| Formula | Space group | Functional | Average volume per atom [Å^3/atom] |
|---|---|---|---|
| Nb3Mn3YGe6 | P6mm | MACE-MPA-0 (machine-learned potential) | 17 |